Computed values

[RPBE//rev-vdW-DF2] the reaction chd* → cyclo[CH2CHCHCHCHCH]* + H* on Ru(0001) precovered with 2.5 acac per nm², 1.59 nm² cell, acac: acetylacetonate, chd: 1,3-cyclohexadiene (remark: the reactant is unbound in this method, so this means little): E_a from the adsorbed reactant = 0.03 eV